r2SCAN+rVV10 predicts that Ca2Ba2SbAsO (I4mm, no. 107) has an electrons per atom (filled shells, Ba 5p) of 6.0, a band centre from the valence band top (filled shells, Ba 5p) of -13.26 eV, an electrons per atom (filled shells, Sb 5s) of 1.8, a band centre from the valence band top (filled shells, Sb 5s) of -8.08 eV, an electrons per atom (filled shells, Sb 5p) of 4.9 and a band centre from the valence band top (filled shells, Sb 5p) of -1.21 eV. r²SCAN gives Sr2Pd3Ge (R-3m) an electrons per atom (filled shells, Pd 4d) of 9.5, a band centre from the Fermi level (filled shells, Pd 4d) of -3.22 eV, an electrons per atom (filled shells, Ge 4s) of 1.5, a band centre from the Fermi level (filled shells, Ge 4s) of -8.97 eV, an electrons per atom (filled shells, Ge 4p) of 3.4 and a band centre from the Fermi level (filled shells, Ge 4p) of -2.98 eV. r2SCAN+U gives CoBaSiO4 (P63, no. 173) an electrons per atom (filled shells, Ba 5p) of 5.9, a band centre from the valence band top (filled shells, Ba 5p) of -11.21 eV, an electrons per atom (filled shells, Co 3d) of 7.2, a band centre from the valence band top (filled shells, Co 3d) of -2.45 eV, an electrons per atom (filled shells, Si 3p) of 0.9 and a band centre from the valence band top (filled shells, Si 3p) of -4.50 eV. r²SCAN gives intermetallic SrGaSn (P63/mmc, no. 194) an electrons per atom (filled shells, Ga 4s) of 1.3, a band centre from the Fermi level (filled shells, Ga 4s) of -6.75 eV, an electrons per atom (filled shells, Ga 4p) of 2.4, a band centre from the Fermi level (filled shells, Ga 4p) of -3.06 eV, an electrons per atom (filled shells, Sn 5s) of 1.4 and a band centre from the Fermi level (filled shells, Sn 5s) of -7.76 eV. r²SCAN predicts that intermetallic Y2NiPt4Ga3 (P-4m2, no. 115) has an electrons per atom (filled shells, Y 4d) of 1.9, a band centre from the Fermi level (filled shells, Y 4d) of -2.91 eV, an electrons per atom (filled shells, Ni 3d) of 8.9, a band centre from the Fermi level (filled shells, Ni 3d) of -1.37 eV, an electrons per atom (filled shells, Pt 5d) of 9.0 and a band centre from the Fermi level (filled shells, Pt 5d) of -3.84 eV. r²SCAN gives silver aluminum silicide (Ag14AlSi) (Amm2, no. 38) an electrons per atom (filled shells, Ag 4d) of 9.9, a band centre from the Fermi level (filled shells, Ag 4d) of -4.91 eV, an electrons per atom (filled shells, Al 3p) of 2.6, a band centre from the Fermi level (filled shells, Al 3p) of -3.76 eV, an electrons per atom (filled shells, Si 3p) of 3.1 and a band centre from the Fermi level (filled shells, Si 3p) of -3.63 eV. r²SCAN predicts that NiRuAs (F-43m) has an electrons per atom (filled shells, Ni 3d) of 8.9, a band centre from the Fermi level (filled shells, Ni 3d) of -1.96 eV, an electrons per atom (filled shells, Ru 4d) of 7.4, a band centre from the Fermi level (filled shells, Ru 4d) of -2.47 eV, an electrons per atom (filled shells, As 4s) of 1.5 and a band centre from the Fermi level (filled shells, As 4s) of -12.71 eV. r²SCAN gives LiTl2Np3O12 (R-3m) an electrons per atom (filled shells, Tl 6s) of 1.9, a band centre from the valence band top (filled shells, Tl 6s) of -3.68 eV, an electrons per atom (filled shells, Tl 6p) of 0.3, a band centre from the valence band top (filled shells, Tl 6p) of -2.97 eV, an electrons per atom (filled shells, Np 6d) of 1.7 and a band centre from the valence band top (filled shells, Np 6d) of -3.73 eV. r²SCAN predicts that intermetallic Ni5Pt (P4/mmm, no. 123) has an electrons per atom (filled shells, Ni 3d) of 8.8, a band centre from the Fermi level (filled shells, Ni 3d) of -2.27 eV, an electrons per atom (filled shells, Pt 5d) of 9.0 and a band centre from the Fermi level (filled shells, Pt 5d) of -3.97 eV. r²SCAN predicts that intermetallic Pt2Al (Pmma, no. 51) has an electrons per atom (filled shells, Pt 5d) of 9.0, a band centre from the Fermi level (filled shells, Pt 5d) of -3.78 eV, an electrons per atom (filled shells, Al 3p) of 2.1 and a band centre from the Fermi level (filled shells, Al 3p) of -5.08 eV. r2SCAN+rVV10 gives Sn2Cs2Sb2Te (C2/m, no. 12) an electrons per atom (filled shells, Cs 5p) of 6.0, a band centre from the Fermi level (filled shells, Cs 5p) of -9.58 eV, an electrons per atom (filled shells, Sn 5s) of 1.6, a band centre from the Fermi level (filled shells, Sn 5s) of -7.16 eV, an electrons per atom (filled shells, Sn 5p) of 2.3 and an electrons per atom (filled shells, Sb 5s) of 1.7. r²SCAN gives intermetallic SrRhPdAl5 (Imm2, no. 44) an electrons per atom (filled shells, Rh 4d) of 8.6, a band centre from the Fermi level (filled shells, Rh 4d) of -3.01 eV, an electrons per atom (filled shells, Pd 4d) of 9.3, a band centre from the Fermi level (filled shells, Pd 4d) of -4.22 eV, an electrons per atom (filled shells, Al 3p) of 2.2 and a band centre from the Fermi level (filled shells, Al 3p) of -3.17 eV. r²SCAN gives intermetallic Ce5Sn3 (I4/mcm, no. 140) an electrons per atom (filled shells, Sn 5p) of 2.9 and a band centre from the Fermi level (filled shells, Sn 5p) of -1.76 eV. r²SCAN predicts that AuBaSeF (Cmme, no. 67) has an electrons per atom (filled shells, F 2p) of 5.7 and a band centre from the valence band top (filled shells, F 2p) of -5.17 eV. r²SCAN predicts that cobalt aluminum boride (Co10AlB3) (Fm-3m, no. 225) has an electrons per atom (filled shells, Co 3d) of 7.8, a band centre from the Fermi level (filled shells, Co 3d) of -2.62 eV, an electrons per atom (filled shells, Al 3p) of 2.6, a band centre from the Fermi level (filled shells, Al 3p) of -4.03 eV, an electrons per atom (filled shells, B 2p) of 2.9 and a band centre from the Fermi level (filled shells, B 2p) of -4.66 eV. r2SCAN+rVV10 predicts that cesium rubidium sodium iodide (CsRb2Na3I6) (C2/m, no. 12) has an electrons per atom (filled shells, Cs 5p) of 6.0, a band centre from the valence band top (filled shells, Cs 5p) of -7.05 eV, an electrons per atom (filled shells, Rb 4p) of 6.0, a band centre from the valence band top (filled shells, Rb 4p) of -9.66 eV, an electrons per atom (filled shells, I 5p) of 5.7 and a band centre from the valence band top (filled shells, I 5p) of -0.69 eV.